According to r2SCAN meta-GGA, the (100) face of Ti₂PdNi₂ [P4/mbm] (13.5 Å thick) has a near-Fermi-level density of states (DOS, window half-width ≈ 0.2 eV) of 0.681 states/eV per atom.

According to r2SCAN+rVV10, the (001) surface of Cu3ZnAl2 [Imma] (12.5 Å film) has a near-Fermi-level density of states (DOS, window half-width ≈ 0.2 eV) of 0.263 states/eV per atom.

At the HSE06 hybrid DFT level, ordered Sn₀.₅Si₂Ge₁.₅C [Imm2] (remark: doubtful) shows a near-Fermi-level density of states (DOS, window half-width ≈ 0.2 eV) of 0.096 states/eV per atom.

According to DFT (PBEsol), the (010) surface of CoCu2Al [C2/m] (5.4 Å film) has a near-Fermi-level density of states (DOS, window half-width ≈ 0.2 eV) of 0.679 states/eV per atom and a maximum local spin moment of 1.324 μ_B.